Ge5Si2C (space group Cm) by HSEsol → average DOS within approximately ±0.4 eV of the Fermi level 0.029 states/eV per atom
tetragonal Ga9 Hf2 Sc1 (space group P4/mmm, no. 123) by PBEsol → average DOS within approximately ±0.4 eV of the Fermi level 0.333 states/eV per atom
tetragonal Ba4 O12 Sc2 Sn1 Ta1 (space group I4/mmm, no. 139) by HSE06 → formation energy from the elements -2.9 eV atom⁻¹
Sc2 Se3, two-dimensional (2D) nanosheet by PBEsol → conduction band minimum below the vacuum level 5.0 eV
Ir1 Ni1 O4, (010) surface slab, ~12 Å thick ({110} of the parent tetragonal lattice) by HSE06 → computed VBM–CBM gap 0.0 eV
orthorhombic Ba1 S3 V1 (space group C222_1, no. 20), (110) facet, 5.7 Å thick film by r2SCAN → conduction band minimum below the vacuum level 3.1 eV
rhombohedral S1 Te1 Y2 (space group R3m, no. 160), (11-20) facet, 9.9 Å thick film by PBEsol → E_vac − EF 3.2 eV
monoclinic As3 Ga7 P4 (space group Cm, no. 8), Hg(Ga) center (site 7 of 7), 1/14 substitution by r2SCAN → unit-cell parameter a 17.26 Å, unit-cell edge length b 3.909 Å, unit cell dimension c 9.669 Å, average distance from the impurity site to the 4 nearest atoms 2.534 Å, per-atom volume change ΔV/V0 1.391 %
TiPd2 (space group I4/mmm) by HISS → average DOS within approximately ±0.4 eV of the Fermi level 0.398 states/eV per atom
orthorhombic Hg1 Mg1 Te2 (space group Pmn2_1, no. 31), Cd(Hg) center, 1/8 substitution by LDA (remark: doubtful: it includes the strain energy of another functional's geometry) → ΔE_sub -0.5 eV
rhombohedral In1 Sn1 Te1 (space group R-3m, no. 166), two-dimensional (2D) nanosheet, 1-layer slab by LDA → ionisation energy 5.0 eV
orthorhombic Ir1 Li1 Sn4 (space group Fmmm, no. 69), Ag(Li) center, 1/4 substitution by PET-OMAD-S (machine-learned potential) → ΔE_sub 1.2 eV
Cu1 Sc1 Y1, (110) surface slab, ~12 Å thick, indexed on the ordered crystal's axes, outermost Cu replaced by Zn by r2SCAN → average DOS within approximately ±0.2 eV of the Fermi level 1.292 states/eV per atom
cubic Ga1 Se4 Ta4 Te4 (space group F-43m, no. 216), Pb(Ga) center, 1/4 substitution by BEEF-vdW (remark: doubtful: it includes the strain energy of another functional's geometry) → ΔE_sub 1.8 eV
monoclinic Al1 Ga2 In1 O6 (space group C2/c, no. 15), (001) facet, 10.4 Å thick film by HSE06 → computed VBM–CBM gap 3.2 eV
monoclinic Ge3 Se8 Sn1 (space group C2, no. 5), I(Se) center (site 4 of 4), 1/24 substitution by PET-OMat-S (machine-learned potential) → ΔE_sub 0.4 eV
tetragonal C4 Mo1 Ta4 (space group I4/m, no. 87) by HSE06 → computed VBM–CBM gap 0.0 eV
In4PAsSb2 (space group P3m1) by MACE-MPA-0 (machine-learned potential) → formation energy from the elements -0.2 eV atom⁻¹
tetragonal Cd5 Ge2 La8 Mg1 (space group I4/mmm, no. 139) by r2SCAN → density 6.500 g/cm3, average nearest-neighbor distance ⟨dNN⟩ 3.286 Å, unit-cell parameter a 5.591 Å, unit cell dimension c 30.12 Å, average nearest-neighbor distance around Mg (CN = 8) 3.424 Å, average nearest-neighbor distance around Cd (CN = 8) 3.436 Å
monoclinic Bi1 K1 O2 (space group C2/c, no. 15), (100) facet, 12.8 Å thick film by LDA → ionisation energy 5.4 eV
orthorhombic Ge3 Si1 Sn3 (space group Imm2, no. 44) by PBEsol → average DOS within approximately ±0.4 eV of the Fermi level 0.092 states/eV per atom
tetragonal Cu3 P1 S4 (space group I-42m, no. 121), As(P) center, 1/4 substitution by PBEsol → strong-absorption onset (α = 10 μm⁻¹) 1.475 eV, reflectivity R(λ = 589 nm) 31.43 %, refractive index n (λ = 589 nm) 3.377, k at 589 nm 0.735, refractive index n (λ = 193 nm) 2.407, k at 193 nm 1.596
monoclinic Hf1 N2 Si1 Zr3 (space group C2, no. 5) by r2SCAN → average DOS within approximately ±0.4 eV of the Fermi level 0.501 states/eV per atom
CaTiF6 (space group C2/m), (100) surface, 4.1 Å film by r2SCAN → computed VBM–CBM gap 5.1 eV